At the r2SCAN + spin-orbit coupling level, Sc2Cr2C3 in C2/m shows a magnetic anisotropy constant of 0.0004 MJ/m³ and a magnetic anisotropy energy of 0.0001 meV per magnetic atom.

At the r2SCAN + spin-orbit coupling level, Ti5CoGa4 in P4/mmm shows a magnetic anisotropy constant of 0.0049 MJ/m³ and a magnetic anisotropy energy of 0.0046 meV per magnetic atom.

At the r2SCAN + spin-orbit coupling level, F6KRb2V in C2/m shows a magnetic anisotropy constant of 0.0026 MJ/m³ and a magnetic anisotropy energy of 0.0029 meV per magnetic atom.

According to r2SCAN + spin-orbit coupling, AlFeMn2 in P4mm has a magnetic anisotropy constant of -0.69 MJ/m³ and a magnetic anisotropy energy of -0.077 meV per magnetic atom.